Crystal; Space group; Case; Functional; Remark; Change in cell volume induced by one extra arsenic atom [Å3]
Pt₃NiSi₄; P2₁/m, monoclinic; interstitial As (Asᵢ); r²SCAN; with one Si atom pushed out of its site; 21.9
spinel Co₃S₄; -; interstitial As (Asᵢ); r²SCAN; with one Co atom pushed out of its site; 13.9